First-principles data

akimotoite (MgSiO3), (0001) facet, 13.7 Å thick | PBE | surface energy: 1.0 J/m2
In4Ga3AlN8 in Cm, no. 8, neutral vacant N site (site 2 of 8), 32-atom supercell, elemental reference states | PET-OMat-S (machine-learned potential) | formation energy: 0.7 eV
ordered W0.5Mo0.5Al5 in P312, no. 149 | PBE | density of states within about 0.4 eV of the Fermi level: 0.194 states/eV per atom | shear modulus (Hill average): 97.72 GPa | Young's modulus (Hill average): 231.5 GPa | elastic constant C11: 236.6 GPa | elastic constant C12: 61.30 GPa | elastic constant C13: 58.05 GPa
InGaSeTe in R3m, no. 160, two-dimensional crystal, 2 monolayers | PBE+D3(BJ) | cleavage energy: 0.3 J/m2